Simulation summary

Within Stillinger-Weber (force field), Cd<sub>6</sub>Se<sub>3</sub>TeS<sub>2</sub> in Cm is found to have a bulk modulus B of 54 GPa.

Within PBEsol, Al<sub>2</sub>InGaO<sub>6</sub> in R3 is found to have a bulk modulus B of 206 GPa.

Within PET-OMat-S (machine-learned potential), Ru<sub>2</sub>Co<sub>3</sub>AgAl<sub>6</sub> in P-3m1 is found to have a bulk modulus B of 165 GPa.

Sc4GaN5 in C2/m was studied in PET-OMat-S (machine-learned potential), where its bulk modulus B equals 192 GPa.

SnPtS<sub>4</sub> in P2/m was studied in PBE+D3(BJ), where its bulk modulus B equals 45 GPa.

Within PET-OMAD-S (machine-learned potential), TaNbN2 in P321 is found to have a bulk modulus B of 283 GPa.

W2CoPtP2 in Pmn21 was studied in MACE-MPA-0 (machine-learned potential), where its bulk modulus B equals 251 GPa.

CsK<sub>2</sub>RbI<sub>2</sub>Br<sub>2</sub> in I-4m2 was studied in PET-OMat-S+D3(BJ) (machine-learned potential), where its bulk modulus B equals 12 GPa.

Within MACE-MPA-0 (machine-learned potential), Zn3SSeTe in P3m1 is found to have a bulk modulus B of 50 GPa.

Within PBEsol, CdZn<sub>5</sub>S<sub>3</sub>Se<sub>3</sub> in P3m1 is found to have a bulk modulus B of 68 GPa.

Within r²SCAN, In<sub>2</sub>Ga<sub>4</sub>P<sub>3</sub>As<sub>3</sub> in P1 is found to have a bulk modulus B of 73 GPa.

Within PBEsol, ordered Cd<sub>0.25</sub>Mg<sub>0.75</sub>O in Amm2 is found to have a bulk modulus B of 107 GPa.

α-alumina was studied in PBEsol, where its bulk modulus B equals 242 GPa. As measured, it has a bulk modulus of 254 GPa (corundum, adiabatic).

Pd<sub>5</sub>Cu<sub>2</sub> in C2/m was studied in PET-OMat-S (machine-learned potential), where its bulk modulus B equals 154 GPa.

Within MACE-MPA-0 (machine-learned potential), Ti<sub>3</sub>Co<sub>3</sub>SiGe<sub>2</sub> in P-6 is found to have a bulk modulus B of 181 GPa.

Within PBEsol, ordered Al<sub>0.5</sub>Ga<sub>0.5</sub>Sb in P-4m2 is found to have a bulk modulus B of 53 GPa.

Within PET-OMat-S (machine-learned potential), Zr4As5P3 in Pm is found to have a bulk modulus B of 115 GPa.

In2AlGaP2As2 in Fmm2 was studied in PBEsol, where its bulk modulus B equals 69 GPa.

Within PET-OMat-S (machine-learned potential), ordered Cd<sub>0.5</sub>Zn<sub>0.5</sub>Se in Pmc2<sub>1</sub> is found to have a bulk modulus B of 50 GPa.

Au3Y3Se4S2 in R3 was studied in PET-OMat-S (machine-learned potential), where its bulk modulus B equals 38 GPa.

GdAgS2 in R3m was studied in MACE-MPA-0 (machine-learned potential), where its bulk modulus B equals 37 GPa.

Within PBEsol, CsTlTiF6 in P3m1 is found to have a bulk modulus B of 11 GPa.

Within PET-OMAD-S (machine-learned potential), Sn2AsP in P4/mmm is found to have a bulk modulus B of 74 GPa.

Within PET-OMat-S (machine-learned potential), ordered CrP<sub>0.5</sub>As<sub>0.5</sub> in Pmn2<sub>1</sub> is found to have a bulk modulus B of 106 GPa.